Computed values

Formula	Space group	Method	Result
CoAsTe	#31	DFT (r2SCAN)	field gradient Vzz (Co) -1.19 ×10²¹ V/m²; field gradient's asymmetry (Co) 0.96; quadrupole coupling size (Co) 12.1 MHz; highest NQR line (Co) 2.33 MHz; field gradient Vzz (As) 20.2 ×10²¹ V/m²; field gradient's asymmetry (As) 0.06
Cu2Cs2SeS	#38	r2SCAN+rVV10	distance to the next valence band 0.24 eV
SnCu4Ti	#216	DFT (r2SCAN)	colour CIELAB (L*) 84; colour CIELAB (a*) 2; colour CIELAB (b*) 3; colour CIELAB (C*) 4
FeZnBiLaO6	#7	r2SCAN+U	gap slope with pressure -3.1 meV/GPa; theoretical gap slope with log volume 0.41 eV; theoretical least direct gap slope with log volume 0.18 eV; log moment slope with log volume 0.15; hydrostatic bulk modulus 129 GPa